DFT results

According to r2SCAN meta-GGA, MgInCu3Ag [R3m] has a volume of 15.5 Å³/atom.